Calculated properties

Formula; Case; Theory; Remark; Result
near-interface indium dangling bond (backed by two phosphorus atoms and one oxygen atom) in a stack of Al₂O₃ on indium-terminated InP(001); 0.4 Å into the InP from interface 2, the lower cation-terminated (001) face of InP against Al2O3, total charge 0, reaction: In-H + H2O → In-OH + H2; r2SCAN; "one path at one site in one model; an end point may not be fully relaxed; not checked against measurements"; "transition state (TS) energy with the non-interacting neutral passivated defect and H₂O gas molecule as the reference 0.24 eV; relative energy of the final state (zero = neutral passivated site alone + H₂O gas) -0.99 eV"
a Si dangling bond (backed by two O and one Si) near the interface of SiO2 on Si(110); 1.4 Å into the amorphous SiO2 from interface 1, total charge 0, reaction: Si-Cl + H2O → Si-OH + HCl; r2SCAN+rVV10; "one path at one site in one model; a higher saddle may be missing; not checked against measurements"; transition state (TS) energy with the non-interacting neutral passivated defect and H₂O gas molecule as the reference 0.61 eV